compound  space group  system  functional  ε$_{zz}$ (z normal to the (0001) plane) [%]
IrRhPt6  P-6m2  -1.2% biaxial strain in the (0001) plane  r²SCAN  1.207